{"compound": "a-SiO2 (4.1 OH/nm²)", "system": "reaction Ru(PhEt)(Et-chd) → Ru(PhEt)* + Et-chd (Ru(PhEt)(Et-chd) = (1-ethyl-1,4-cyclohexadiene)(ethylbenzene)ruthenium) at a full inhibitor layer of butylphosphonic acid (bound by BuPO3H2 + OH* → PC4H10O3* + H2O; 3.4 per nm²), A = 1.45 nm², P = 10 Pa", "method": "transition-state theory on r2SCAN+rVV10", "remark": "not checked against measurements; a spectator ligand has slipped on or left its metal; from a constrained structure, not a true saddle; one patch of a glass that a learned potential made; the constraint may raise the top; the slab has a lower form; the true top may be higher; with estimated vibrations", "base-10 logarithm of the per-site net rate in s⁻¹ at 150 °C, assuming no competing reactions": -43.1, "base-10 logarithm of the per-site net rate in s⁻¹ at 250 °C, assuming no competing reactions": -35.3, "base-10 logarithm of the per-site net rate in s⁻¹ at 350 °C, assuming no competing reactions": -30.0}
{"compound": "NH2/NH-terminated a-Si3N4 (4.3 and 4.3 groups/nm², respectively) following N–H* + WCl5(g) → N–WCl4* + HCl(g)", "system": "reaction WCl4* + H2 → WHCl3* + HCl, A = 1.16 nm², P = 10 Pa", "method": "transition-state theory on ωB97M-V//r2SCAN+rVV10", "remark": "not checked against measurements; its edge-sharing tetrahedra may be unusually reactive; one patch of a glass that a learned potential made; the slab has a lower form", "base-10 logarithm of the per-site net rate in s⁻¹ at 150 °C, assuming no competing reactions": -13.7, "base-10 logarithm of the per-site net rate in s⁻¹ at 250 °C, assuming no competing reactions": -10.6, "base-10 logarithm of the per-site net rate in s⁻¹ at 350 °C, assuming no competing reactions": -8.5, "base-10 logarithm of the per-site net rate in s⁻¹ at 450 °C, assuming no competing reactions": -7.0}
{"compound": "a-HfO2 (6.7 OH/nm²)", "system": "reaction O-H* + HfCp2Me2 → O-Hf(C5H5)2Me* + CH4 (HfCp2Me2 = bis(cyclopentadienyl)dimethylhafnium), A = 1.19 nm², P = 10 Pa", "method": "transition-state theory on r2SCAN+rVV10", "remark": "this method missed its lab check on sticking probabilities; one patch of a glass that a learned potential made", "base-10 logarithm of the per-site net rate in s⁻¹ at 150 °C, assuming no competing reactions": 2.2, "base-10 logarithm of the per-site net rate in s⁻¹ at 250 °C, assuming no competing reactions": 1.4, "base-10 logarithm of the per-site net rate in s⁻¹ at 350 °C, assuming no competing reactions": 0.7, "base-10 logarithm of the per-site net rate in s⁻¹ at 450 °C, assuming no competing reactions": 0.3}